First-principles data

## NiSbAs [P2_13, #198]
DFT (r2SCAN) results
product of bulk resistivity and electron mean free path: 35.5 10⁻¹⁶ Ω m²
ρ0λ along the optimal transport axis: 35.5 10⁻¹⁶ Ω m²
resistivity–mean free path product along the least favorable axis: 35.5 10⁻¹⁶ Ω m²
spin polarization of the current (negative for minority spin): 0.00 %

## Cd6Ag8Pt3Ba2 [R-3m, #166]
DFT (r2SCAN) results
cell volume per atom: 21.2 Å³ per atom

## SnGe4O9 [C2, #5]
DFT (r2SCAN) results
magnetic moment per atom: 0.00 μB/atom

## NaAlO2 [Pnma]
a fit to the RPA's screening (on r2SCAN's bands) results
screening wave vector: 1.36 Å⁻¹

## Pt4PdSiSb [P4/mmm, #123]
DFT (r2SCAN) results
formation energy: -0.50 eV per atom

## Re3B4 [P6_3/mmc, #194]
DFT (PBEsol) results
magnetic moment per atom: 0.00 μB/atom

## Ta3Al2Si2S12 [P-62m, #189]
DFT (r2SCAN) results
mass density: 4.44 g/cm³
decomposition energy ΔEd (compound minus competing phases): 55 meV per atom
E_coh: 5.03 eV per atom
DOS at the Fermi level: 0.30 per eV per atom

## Pd2Y [Fd-3m, #227], (211) face
DFT (r2SCAN) results
surface energy σ: 1.43 J m-2